* PdHgAs in I4/mmm, tetragonal, (114)-oriented surface: PBEsol surface energy 0.7 J/m^2
* LiSrBeSi in Cmcm, orthorhombic, (110)-oriented surface: r²SCAN+rVV10 surface energy 0.5 J/m^2
* Sr3LaCu2Al2O10 in P2_1, monoclinic, (001)-oriented surface: r2SCAN surface energy 1.2 J/m^2
* SiC in Pbca, (010) surface: r2SCAN surface energy 2.7 J/m^2 [lab value: SiC (phase not stated): mean surface energy = 2.8 J/m² (ceramic)]
* C40 tantalum disilicide in P6_222, hexagonal, (10-11)-oriented surface: r²SCAN+rVV10 surface energy 2.3 J/m^2
* wurtzite-derived Mg2SbN3 in Cmc2_1, orthorhombic, (110)-oriented surface: r2SCAN surface energy 1.8 J/m^2
* InSn4 in P6/mmm, hexagonal, (10-10)-oriented surface: r2SCAN surface energy 0.4 J/m^2
* Ta3N in R-3c, rhombohedral, (0001)-oriented surface: r2SCAN surface energy 2.8 J/m^2
* wurtzite gallium arsenide, (10-13)-oriented surface: r2SCAN surface energy 0.8 J/m^2 [lab value: GaAs (zinc-blende, F-43m): surface energy = 0.86 J/m² ((110) face)]
* Na9Sr(CN2)5(N3) in P4/mmm, (112) surface: r2SCAN surface energy 1.6 J/m^2
* β-K2SO4-type barium orthosilicate, (010)-oriented surface: r2SCAN surface energy 0.8 J/m^2
* Ag6Ge6Sb5AsSe18 in P1, triclinic, (-332)-oriented surface: r2SCAN surface energy 0.3 J/m^2
* Na2LiBe2F7 in P-42_1m, tetragonal, (102)-oriented surface: r2SCAN surface energy 0.4 J/m^2
* LiZnTiVN4 in Pc, (011) surface: r2SCAN (remark: may be polar) surface energy 1.6 J/m^2
* Zn(OH)2·H2O in P31c, trigonal, (10-10)-oriented surface: r2SCAN surface energy 0.3 J/m^2
* Cs2PaUO6 in Fm-3m, (100) surface, another cut: r2SCAN (remark: may be polar) surface energy 0.7 J/m^2
* CuAlTe2 in P-4m2, (001) surface: r2SCAN (remark: may be polar) surface energy 1.0 J/m^2
* ZrW2N4 in Cc, monoclinic, (101)-oriented surface: r2SCAN (remark: may be polar) surface energy 2.7 J/m^2
* LuCuZnAs2 in Pnma, orthorhombic, (103)-oriented surface: r2SCAN surface energy 0.7 J/m^2
* MgGa2SiP4 in I-42m, tetragonal, (103)-oriented surface: r2SCAN surface energy 1.0 J/m^2
* Cr2B5 in P-3m1, trigonal, (10-13)-oriented surface: r2SCAN surface energy 2.4 J/m^2
* MgIn4N5 in I-4, tetragonal, (321)-oriented surface: r²SCAN+rVV10 surface energy 1.9 J/m^2
* LiScAl2 in P4/mmm, tetragonal, (211)-oriented surface: r²SCAN+rVV10 surface energy 1.4 J/m^2
* CdIn in P6_3/mmc, hexagonal, (10-11)-oriented surface: r²SCAN+rVV10 surface energy 0.5 J/m^2